Calculated properties

With GGA-PBEsol, we obtain for Ga incorporated on the Zn sublattice in ZnInSn in F-43m, No. 216 (substituted fraction x = 1/8) a ΔE_sub of 0.06 eV.
Calculations on Ta substituting for Zn in wurtzite ZnSe in P63mc (1 in 24) with GGA-PBEsol (remark: doubtful: it includes the strain energy of another functional's geometry) yield a ΔE_sub of 3.59 eV.
Calculations on C incorporated on the N sublattice (site 2 of 2) in TaCrN in P31m, No. 157 (substituted fraction x = 1/9) with r²SCAN+rVV10 yield a ΔE_sub of 1.02 eV.
Calculations on H incorporated on the O sublattice (4-fold site) in ferroelectric orthorhombic hafnium dioxide (substituted fraction x = 1/16) with r²SCAN yield a ΔE_sub of 6.37 eV.
Calculations on Sb incorporated on the Sn sublattice (site 2 of 2) in PbSn4Te5 in C2/m, No. 12 (substituted fraction x = 1/12) with HSE (remark: doubtful: it includes the strain energy of another functional's geometry) yield a ΔE_sub of 1.17 eV.
Calculations on Al substituting for Si (3-fold site) in Hf3Ni2Si4 in C2/m (1 in 12) with PET-OMat-S (machine-learned potential) yield a ΔE_sub of 0.60 eV.
Calculations on Zr incorporated on the Mo sublattice in beta-Mn-type Mo3Al2C (substituted fraction x = 1/12) with MACE-MPA-0 (machine-learned potential) yield a ΔE_sub of -0.74 eV.
Calculations on Ge incorporated on the O sublattice (6-fold site) in tetragonal monostrontium ruthenate in I4/mcm, No. 140 (substituted fraction x = 1/24) with GGA-PBEsol yield a ΔE_sub of 6.29 eV.
Calculations on As incorporated on the Si sublattice (site 3 of 3) in PtPdSi in Pm, No. 6 (substituted fraction x = 1/12) with r²SCAN yield a ΔE_sub of 1.46 eV.
Calculations on Ag substituting for Mg (site 5 of 7) in Mg14ZrAl in Amm2 (1 in 28) with HSE yield a ΔE_sub of -0.40 eV.
Calculations on S incorporated on the Cl sublattice (site 2 of 2) in ordered CsCl0.75Br0.25 in Cmmm, No. 65 (substituted fraction x = 1/12) with WC (remark: doubtful: it includes the strain energy of another functional's geometry) yield a ΔE_sub of 3.55 eV.
With LDA, we obtain for Ga incorporated on the S sublattice (site 2 of 3) in hafnium trisulphide in P2_1/m, No. 11 (substituted fraction x = 1/24) (remark: doubtful: it includes the strain energy of another functional's geometry) a ΔE_sub of 1.13 eV.
Calculations on Cd incorporated on the Mg sublattice in MgYCu in C2/m, No. 12 (substituted fraction x = 1/12) with r²SCAN yield a ΔE_sub of -0.38 eV.
With GGA-PBEsol, we obtain for In substituting for Mg in MgHgSi2P4 in I-4 (1 in 8) (remark: doubtful) a ΔE_sub of 1.61 eV.
Calculations on Sn incorporated on the Ge sublattice in copper germanium sulphide in Cmc2_1, No. 36 (substituted fraction x = 1/6) with GGA-PBEsol yield a ΔE_sub of 0.11 eV.
Calculations on Ga incorporated on the Hg sublattice in BeHgS2 in R3m, No. 160 (substituted fraction x = 1/13) with GGA-PBEsol (remark: doubtful) yield a ΔE_sub of -0.69 eV.